Simulation summary

formula	symmetry	case	functional	specific surface energy [J/m²]
titanium aluminide	Pmma, orthorhombic	(010) slab, d_slab = 5.8 Å	EAM (force field)	1.12
CoPtNi2Si5	P3m1	(11-20) surface, 7.5 Å film	PBEsol	1.67